r2SCAN meta-GGA predicts that Sc4Pd15In (P4/mmm, tetragonal) has a nearest-neighbour Pd–Pd distance of 2.80 Å, a nearest-neighbour bond length d(Sc–Pd) of 2.80 Å and a nearest-neighbour bond length d(Pd–In) of 2.81 Å.
r2SCAN meta-GGA predicts that CaAgP (F-43m) has a nearest-neighbour bond length d(Ag–P) of 2.79 Å and a nearest-neighbour bond length d(Ca–P) of 2.79 Å.
r2SCAN+rVV10 predicts that RbNaLiAs (R3m, rhombohedral) has a nearest-neighbour bond length d(Li–As) of 2.73 Å, a nearest-neighbour bond length d(Na–As) of 2.90 Å and a nearest-neighbour bond length d(Rb–Na) of 3.37 Å.
r2SCAN meta-GGA gives Tb2O3 (C2/m, monoclinic) a nearest-neighbour bond length d(Tb–O) of 2.20 Å.
r2SCAN+rVV10 predicts that Cs2Rb3NaCl6 (C2/m) has a nearest-neighbour bond length d(Na–Cl) of 2.96 Å, a nearest-neighbour bond length d(Rb–Cl) of 3.18 Å and a nearest-neighbour bond length d(Cs–Cl) of 3.37 Å.
r2SCAN meta-GGA predicts that Sr5Cd4In (P4/mmm, tetragonal) has a nearest-neighbour bond length d(Sr–Cd) of 3.49 Å and a nearest-neighbour bond length d(Sr–In) of 3.51 Å.
r2SCAN meta-GGA predicts that Cs2TlSc3F12 (R-3m, rhombohedral) has a nearest-neighbour bond length d(Sc–F) of 1.96 Å, a nearest-neighbour bond length d(Tl–F) of 2.80 Å and a nearest-neighbour bond length d(Cs–F) of 2.94 Å.
r2SCAN+rVV10 gives CsTl2BS3 (P2_1/m, monoclinic) a nearest-neighbour bond length d(B–S) of 1.81 Å, a nearest-neighbour bond length d(Tl–S) of 2.99 Å and a nearest-neighbour bond length d(Cs–B) of 3.37 Å.
r2SCAN meta-GGA gives LiCd4As3 (R-3m, rhombohedral) a nearest-neighbour bond length d(Cd–As) of 2.64 Å and a nearest-neighbour bond length d(Li–As) of 3.02 Å.
r2SCAN+rVV10 gives PrBr2Cl (P21/m) a nearest-neighbour bond length d(Pr–Cl) of 2.91 Å and a nearest-neighbour bond length d(Pr–Br) of 3.06 Å.
r2SCAN meta-GGA predicts that Hf2TiPd4As4 (Pm, monoclinic) has a nearest-neighbour bond length d(Pd–As) of 2.47 Å, a nearest-neighbour bond length d(Ti–As) of 2.53 Å and a nearest-neighbour bond length d(Hf–As) of 2.73 Å.
r2SCAN+rVV10 predicts that Tl3Y3SnS8 (R-3m, rhombohedral) has a nearest-neighbour bond length d(Sn–S) of 2.60 Å, a nearest-neighbour bond length d(Y–S) of 2.72 Å and a nearest-neighbour bond length d(Tl–S) of 3.20 Å.